DFT results

At the SevenNet-0 (machine-learned potential) level, PtAlIn in P4/nmm (+1.5% uniaxial strain along [100]) shows an E_strained − E_unstrained of 1.012 meV atom⁻¹ and a uniaxial stress (+ tensile, − compressive) of 1.112 GPa. At the MACE-MPA-0+D3(BJ) (machine-learned potential) level, NbOBrI2 in C2/m, No. 12 (ε_biax = +0.5% in the (010) plane) shows an E_strained − E_unstrained of 0.148 meV atom⁻¹ and a mean in-plane stress σ_∥ (positive = tensile) of 0.150 GPa. At the PET-OMat-S (machine-learned potential) level, SnGe3Si10 in R3m, No. 160 (ε_biax = +2% in the (0001) plane) shows an E_strained − E_unstrained of 8.900 meV atom⁻¹ and a mean in-plane stress σ_∥ (positive = tensile) of 3.176 GPa. At the GGA-PBEsol level, Hg4Zn3Se2Te5 in R3m, No. 160 (strained +1.5% in shear between [1-100] and [0001]) shows an E_strained − E_unstrained of 0.327 meV atom⁻¹ and a shearing stress of 0.234 GPa.